Calculated properties

AlB5N6 [C2]
functional: TASK
calculated direct band gap: 4.767 eV